Computed values

According to MACE-MPA-0 (machine-learned potential), 2H delafossite AuAlO2(10-10) (7.6 Å thick) has a surface energy of 0.83 J/m2. In experiments on TaC (phase not stated), the mean surface energy is 1.29 J/m² (1373 K). At the DFT (PBEsol) level, the (110) surface of rock-salt TaC (Fm-3m) (7.8 Å film) shows a surface energy of 3.67 J/m2. At the PET-OMat-S (machine-learned potential) level, monoclinic TaWMo3(010) (Cm) (8.9 Å thick) shows a surface energy of 2.87 J/m2. According to MACE-MPA-0 (machine-learned potential), the (110) surface of Sc2PtLi (Fm-3m) (7.0 Å film) has a surface energy of 1.03 J/m2. At the DFT (r2SCAN) level, hexagonal MoRu(11-20) (P-6m2) (5.5 Å thick) shows a surface energy of 2.81 J/m2. At the DFT (PBEsol) level, orthorhombic CoCuSi2(010) (Pmc21) (17.0 Å thick) shows a surface energy of 1.88 J/m2. Experimentally, Ta (bcc, Im-3m) has a mean surface energy of 2.8 J/m². According to DFT (r2SCAN), alpha-Ta(110) (13.9 Å thick) (remark: doubtful: it includes the strain energy of another functional's geometry) has a surface energy of 2.52 J/m2. According to WC, tetragonal ordered Sc0.5In0.5N(001) (I41/amd) (6.8 Å thick) (remark: doubtful: it includes the strain energy of another functional's geometry) has a surface energy of 1.09 J/m2. According to vdW-DF-cx, trigonal Ga2AlAsSb2(11-20) (P3m1) (6.5 Å thick) (remark: doubtful: it includes the strain energy of another functional's geometry) has a surface energy of 0.68 J/m2. At the DFT (PBE) level, marcasite-type NiSb2(100) (13.1 Å thick) shows a surface energy of 0.98 J/m2. According to PET-OMat-S (machine-learned potential), the (111) surface of L12 Ni3Fe (Pm-3m) (8.1 Å film) has a surface energy of 2.09 J/m2. According to DFT (PBEsol), the (010) surface of NiVTe4 (P21/m) (3.6 Å film) has a surface energy of 0.44 J/m2.